Calculated properties

At the vdW-DF-cx level, SnPdCu₂ [P4/mmm] shows a theoretical band gap of 0.00 eV.
At the DD-PBE0 level, strontium molybdate (SrMoO₄) [Cmcm] shows a theoretical band gap of 6.68 eV.
At the DFT-LDA level, AlPt₂W [P4/mmm] (on the lattice of WRh2Al) shows a theoretical band gap of 0.00 eV.
According to HSE06 hybrid DFT, Ti₃NbSb₂P₂ [P3m1] (+1.5% uniaxial strain along [0001]) has a theoretical band gap of 0.00 eV.